Simulation summary

Formula; Space group; System; Method; Remark; Result
orthorhombic GaInN2(100); Pmn21; 10.2 Å thick film; GGA-PBEsol; doubtful: it includes the strain energy of another functional's geometry; surface energy 1.48 J/m2
trigonal MoWS2Te2; P3m1; neutral W-on-Mo antisite defect, 24-atom supercell, referenced to the pure elements; LDA; doubtful: it includes the strain energy of another functional's geometry; formation energy 0.41 eV